DFT results

Calculations on CH2 adsorbed on Mo(110) precovered with 8.9 Cl per nm² (1.12 nm² cell) with RPBE//rev-vdW-DF2 (remark: the same calculation in rev-vdW-DF2 missed its lab check on clean surfaces; the layer rearranges into a higher form than its reference, and a lower one may exist) yield a reaction energy of formation from gaseous CH4 and gaseous H2 of 2.08 eV and an E_ads − E_ads(clean surface), positive if weaker of 1.37 eV.

With r2SCAN+rVV10, we obtain for Zr(NEtMe)4 adsorbed on bare Ti(0001) (coverage 0.64 × 10¹⁴ cm⁻², molecular state) (remark: may include a change of the slab's magnetic state; the slab's magnetism is unchecked; the slab's magnetism is probably much exaggerated; at best metastable, as a reacted form is lower in r2SCAN+rVV10) a ΔΦ_ads of -1.42 eV and a size of the Hirshfeld-partitioned spin moment on the adsorbed species of 0.92 μB.

Calculations on the reaction Rh(acac)* → Rh* + acac* on Rh(100) (acac: acetylacetonate) with harmonic transition-state theory on r2SCAN+rVV10//rev-vdW-DF2 (remark: the same calculation in rev-vdW-DF2 missed its lab check on barriers; the barrier may be too low, as DFT didn't follow the whole path) yield a log10(k1/s⁻¹), forward step, T = 200 °C of 4.2, a log10(k1/s⁻¹), forward step, T = 300 °C of 5.8, a log10(k1/s⁻¹), forward step, T = 400 °C of 6.9 and a log10 of the reverse rate coefficient in s⁻¹ per surface site at 300 °C, for unit coverages of the reacting species of 7.0.

Calculations on the etch step (*Ge)2(*GeH)Si(OH) + H2O(g) + H2O(g) → (*Ge)(*GeH)Si(OH)2 + *GeH + H2O(g) (H2O breaking the Si-Ge back bond, with a second H2O as the proton's relay) on Si0.5Ge0.5(100) surface with OH on the Si atom and H on the Ge atom of every dimer, on alternating sides of the dimer row (at the Si atom initially bonded to one O (1.66 Å) and three Ge (2.39, 2.39, 2.46 Å), 2.39 Å bond cleaved, 1.22 nm² surface cell) with r2SCAN+rVV10 (remark: its k-points omit Γ, so the gap may be too wide; one random arrangement of the alloy) yield a position of the slab's lowest empty electronic level after the step and loss of any gaseous product (vacuum level set to zero) of -3.01 eV.